First-principles data

rVV10 run on C4H5BrClN3 (P-1), +4.5% biaxial (001) strain at constant perpendicular cell length (remark: doubtful) finished: hole effective mass (harmonic mean over directions) = 2.676 m0